compound; symmetry; system; functional; remark; transverse orbital magnetoresistance ratio averaged over three axes for field times mean free path of 100 T nm [%]; transverse orbital magnetoresistance ratio averaged over three axes for field times mean free path of 1000 T nm [%]; longitudinal orbital magnetoresistance Δρ/ρ at Bℓ = 100 T nm, averaged over three axes [%]; longitudinal orbital magnetoresistance Δρ/ρ at Bℓ = 1000 T nm, averaged over three axes [%]
Cu3Au-type Pt3Sc; -; geometry optimized at the r²SCAN level; r2SCAN + Boltzmann transport with a constant mean free path; not checked against measurements; 0.91; 27; 0.57; 22
B2CoW2; Immm; r2SCAN-optimized geometry with lattice parameters a < b < c; HSE06 + Boltzmann transport with a constant mean free path; not checked against measurements; 1.1; 36; 0.43; 15